Computed values

Q: What does HSE06 give for silicon on the selenium site in ordered Mg0.25Zn0.75Se [P-43m] (ordered phase of the alloy)?
A: The distance from the Si atom to its nearest neighbour, Se (charge +4) is 2.33 Å, the displacement of the Si atom from the lattice site (charge +4) is 2.43 Å, the distance from the Si atom to its nearest neighbour, Zn (charge +2) is 2.30 Å, the displacement of the Si atom from the lattice site (charge +2) is 1.82 Å, the distance from the Si atom to its nearest neighbour, Zn (charge 0) is 2.38 Å and the displacement of the Si atom from the lattice site (charge 0) is 0.69 Å.

Task: estimate the r²SCAN+rVV10 result for silicon on the zinc site in ordered Mg0.5Zn0.5Se [P-4m2] (ordered phase of the alloy).
Answer: distance from the Si atom to its nearest neighbour, Se (charge +2) 2.30 Å, displacement of the Si atom from the lattice site (charge +2) 0.01 Å, distance from the Si atom to its nearest neighbour, Se (charge 0) 2.40 Å and displacement of the Si atom from the lattice site (charge 0) 1.59 Å